First-principles data

At the rev-vdW-DF2 level, Al(C2H5)(EtCp) adsorbed on Al-terminated RuAl(100) shows a minimum bond length from adsorbed-species aluminum to surface ruthenium of 2.51 Å, a shortest adsorbate-surface Al-Al bond length of 2.52 Å, a minimum bond length from adsorbed-species carbon to surface aluminum of 2.12 Å, a longest intra-adsorbate Al-C bond length of 2.15 Å and a longest C-C bond length in the adsorbate of 1.60 Å.

According to rev-vdW-DF2, Al(acac) adsorbed on Ru(0001) (acac: acetylacetonate) has a minimum bond length from adsorbed-species aluminum to surface ruthenium of 2.48 Å, a minimum bond length from adsorbed-species carbon to surface ruthenium of 2.23 Å, a minimum bond length from adsorbed-species oxygen to surface ruthenium of 2.15 Å, a longest C-C bond length in the adsorbate of 1.51 Å, a longest intra-adsorbate Al-O bond length of 1.84 Å and a longest intra-adsorbate C-O bond length of 1.44 Å.